Simulation summary

YRhC2 (Amm2), +1% uniaxial strain along [010] by PET-MAD-S 1.6 (machine-learned potential) -> lowest optical phonon at the zone centre (negative if imaginary) 167.0 cm⁻¹
Zr2PtAl3 (P3m1) by GGA-PBEsol -> lowest optical phonon at the zone centre (negative if imaginary) 16.46 cm⁻¹